monoclinic Pu2(CN2)3 (space group C2/m, no. 12) | r2SCAN meta-GGA | Pu 6d electron count per atom (filled states) 1.3 | normalized first moment of the occupied Pu 6d projected density of states about the VBM -5.89 eV | Pu 5f electron count per atom (filled states) 5.2 | normalized first moment of the occupied Pu 5f projected density of states about the VBM -1.02 eV | C 2p electron count per atom (filled states) 1.9 | normalized first moment of the occupied C 2p projected density of states about the VBM -6.66 eV
trigonal MgGa2H2F6 (space group P-3m1, no. 164) | HSE06 hybrid DFT | calculated E_gap 7.64 eV